Calculated properties

- Si(110), with one H on each top Si atom, etch step (*Si)Si(OH)3 + H2O(g) → *SiH + Si(OH)4(g) (H2O breaking the last Si-Si back bond; once the site has reacted with 2 H2O), 1.25 nm² cell: HSE06-D3(BJ)//r2SCAN+rVV10 (remark: its k-points omit Γ, so the gap may be too wide; may include the relief of strain in an etched pit) calculated thin-slab E_gap incl. surface states after reaction and desorption of any volatile product 2.55 eV, E_HOMO of the reacted slab (E_vac = 0, any gas product removed) -5.59 eV, slab LUMO energy vs. vacuum after reaction, with any gas-phase product removed -3.03 eV
- amorphous SiO2 surface with 1.4 free OH/nm², etch step (*O)3SiF + HF(g) + H2O(g) → (*O)2SiF2 + *OH + H2O(g) (HF breaking the Si-O back bond, with H2O as the proton's relay), Si center, neighbors before reaction F (1.58 Å), O (1.63 Å), O (1.63 Å) and O (1.65 Å), scission of the 1.65 Å bond, 1.45 nm² cell: r2SCAN+rVV10 (remark: one patch of a glass that a learned potential made; one site of one small amorphous model; other bonds change too; the saddle covers only part of the step; the surface is metastable, as it has a lower form) calculated thin-slab band gap including surface states at the transition state 5.53 eV